Simulation summary

formula	space group	system	method	remark	result
Ca4TaN4	No. 2	calculated at 600 K	DFT (r2SCAN)	-	cubic anharmonic force as a percentage of the harmonic force at classical thermal displacements 22; percentage of the inverse lifetime of heat-carrying phonons due to four-phonon collisions 8; percentage contribution of tunneling to thermal conductivity 19
lanthanum dimolybdate (La2Mo2O9)	No. 1	conduction electrons	HSE06 with spin–orbit coupling	The electrons are so heavy that they may hop rather than move in bands, which the calculation assumes	maximum PF/τ at 300 K 2.1 ×10¹⁰ W/(m K² s); maximum PF/τ at 600 K 1.7 ×10¹⁰ W/(m K² s); maximum PF/τ at 900 K 1.9 ×10¹⁰ W/(m K² s)
Y2O2(SeO4)	No. 142	-	DFT (r2SCAN)	without LO-TO splitting	maximum zone-center phonon frequency (no LO-TO splitting) 923 cm⁻¹
Y2TeO6	No. 14	calculated at 600 K	DFT (r2SCAN)	-	cutoff frequency for 50% of the phonon heat transport in 100 nm grains 66 cm⁻¹; cutoff frequency for 90% of the phonon heat transport in 100 nm grains 386 cm⁻¹